First-principles data

In2Ga2AlP5 (#160) by r²SCAN -> mh* (harmonic average over directions) 0.283 mₑ
KPb2Br5 (#140) by GGA-PBEsol -> mh* (harmonic average over directions) 1.118 mₑ, isotropic shear modulus μ (Hill approximation) 10.60 GPa, Hill Young's modulus EH 26.78 GPa, elastic constant C11 39.66 GPa, elastic constant C12 18.98 GPa
ScInSi2O7 (C2/m) by r2SCAN+rVV10 -> mh* (harmonic average over directions) 2.801 mₑ
BaAl2HfO6 (P4/mmm), at 5 GPa by GGA-PBEsol (remark: doubtful) -> mh* (harmonic average over directions) 2.042 mₑ
SnCdSe2, sheet by DFT-LDA -> mh* (harmonic average over directions) 0.648 mₑ
Ca2AuN (#225) by LAK -> mh* (harmonic average over directions) 0.287 mₑ
Si2CO6 (#5), +2.4% uniaxial strain along [010], other dimensions held by PBE+D3 -> mh* (harmonic average over directions) 2.679 mₑ
half-Heusler ScPtSb by DFT-LDA -> mh* (harmonic average over directions) 0.244 mₑ, isotropic shear modulus μ (Hill approximation) 60.71 GPa, Hill Young's modulus EH 158.2 GPa, elastic constant C11 199.5 GPa, elastic constant C12 100.8 GPa